4H-CSi, beryllium atom occupying a silicon lattice site complexed with a magnesium atom occupying a silicon lattice site (BeSi–MgSi), 4H polytype, charge -1, spin 1/2, on the hexagonal site of Si and the hexagonal site of Si, about C1 symmetry, nucleus: Mg with 4 C at 2.06 to 2.19 Å, part of the defect, 2.17 Å from the atom with the most spin
functional: r²SCAN on HSE06 geometries
remark: may be spin-contaminated
quadrupole coupling eQVzz/h of ²⁵Mg: -13.8 MHz
net spin on the atom (in its Voronoi cell): 0.069 electrons

corundum (Al₂O₃), magnesium atom occupying an aluminum lattice site complexed with a zirconium atom occupying an aluminum lattice site (MgAl–ZrAl), charge +1, spin 1/2, about C1 symmetry, nucleus: Mg with 6 O at 1.89 to 2.37 Å, part of the defect, 2.37 Å from the atom with the most spin
functional: PBEsol on HSE06 geometries
quadrupole coupling eQVzz/h of ²⁵Mg: 9.29 MHz
net spin on the atom (in its Voronoi cell): 0.004 electrons

rocksalt MgO, gallium atom occupying a magnesium lattice site complexed with a nitrogen atom occupying an oxygen lattice site (GaMg–NO), charge +1, spin 1/2, about C2v symmetry, nucleus: Mg with 5 O at 2.08 to 2.11 Å and 1 N at 2.22 Å, 2.22 Å from the atom with the most spin
functional: PBEsol on HSE06 geometries
quadrupole coupling eQVzz/h of ²⁵Mg: 0.38 MHz
net spin on the atom (in its Voronoi cell): -0.003 electrons

β-Ga₂O₃ (C2/m), magnesium atom occupying a gallium lattice site complexed with a zinc atom occupying a gallium lattice site (MgGa–ZnGa), charge -1, spin 1/2, on the Ga site with 4 O at a mean 1.84 Å and the Ga site with 6 O at a mean 2.00 Å, about C1 symmetry, nucleus: Mg with 6 O at 2.01 to 2.14 Å, part of the defect, 2.07 Å from the atom with the most spin
functional: PBEsol on HSE06 geometries
quadrupole coupling eQVzz/h of ²⁵Mg: -2.94 MHz
net spin on the atom (in its Voronoi cell): -0.003 electrons